DFT results

According to r2SCAN, Al3PdIr2Hf3 (P-62m) has a states at the Fermi level of 0.49 per eV per atom.
At the r2SCAN level, Hf3ZrMn2 (P4/mmm) shows a width of hyperbolic range of 0.00 eV and a mean interband ε2 from 800 to 2500 nm of 48.
According to r2SCAN+U shifted to the HSE06 gap, FeSrCsF6 (Imma) has a refractive index at long wavelengths of 1.49, an electronic permittivity of 2.22, a refractive index at 589 nm of 1.50, a birefringence at long wavelengths of 0.022, a birefringence at 589 nm of 0.024 and a Abbe number of 57.
At the r2SCAN level, AmGa4BaO8 (Imm2) shows a magnetic moment of 0.00 μB/atom.
According to r2SCAN+rVV10, indium telluride chloride (P21/c) has an energy above hull of 1 meV/atom, a cohesive energy of 3.04 eV/atom, a density of 4.98 g/cm³ and a formation energy with spin-orbit coupling of -0.878 eV/atom.
According to r2SCAN+U, V9Zn3O16 (C2) has a bulk over shear modulus of 2.79, a longitudinal sound speed of 7.45 km/s, a transverse sound speed of 3.67 km/s, a mean sound speed of 4.12 km/s, a Debye temperature of 557 K and a minimum lattice thermal conductivity of 1.7 W/(m K).
At the r2SCAN+rVV10 level, Sn2Zr3Se8 (C2/m) shows a bulk over shear modulus of 2.69, a longitudinal sound speed of 3.40 km/s, a transverse sound speed of 1.69 km/s, a mean sound speed of 1.90 km/s, a Debye temperature of 187 K and a minimum lattice thermal conductivity of 0.41 W/(m K).
According to r2SCAN, SnGaCuNiLa (P4/nmm) has a states at the Fermi level of 0.49 per eV per atom.